DFT results

[PET-OMat-S (machine-learned potential)] AlNiMnTi (No. 216): bulk modulus B0 = 180 GPa
[PET-OMat-S (machine-learned potential)] ordered Sr0.5Ca0.5Co2Ge2 (No. 65): bulk modulus B0 = 80 GPa
[PBEsol] RbCdP (P63/mmc): bulk modulus B0 = 33 GPa
[PET-OMat-S (machine-learned potential)] ZnPt2Ba2 (No. 71): bulk modulus B0 = 51 GPa
[PET-MAD-S 1.6 (machine-learned potential)] Lu2C3N6 (No. 12): bulk modulus B0 = 107 GPa
[rVV10] PdSiS4 (No. 12): bulk modulus B0 = 48 GPa
[PBEsol] ordered MnFeIn0.5Ga1.5 (No. 69) (remark: not the ground state): bulk modulus B0 = 141 GPa
[PBEsol] Ru2LaSrGe2 (No. 99): bulk modulus B0 = 61 GPa